First-principles data

SnGe$_2$Si$_9$ in P31m was studied in GGA-PBEsol, where its v$_L$ (polycrystal) equals 6.843 km/s, its speed of sound (shear waves, polycrystal) equals 4.044 km/s and its θ$_D$ from elastic constants equals 480.3 K.

Within GGA-PBEsol, the point defect Te$_{P}$ in Na$_3$AlP$_2$ in Ibam (6.25% Te substitution) (remark: doubtful: the moment doesn't fit the electron count, so bands are partly filled on this k-mesh) is found to have a total spin magnetic moment of the cell of 0.501 μ_B and a maximum local spin moment of 0.023 μ_B.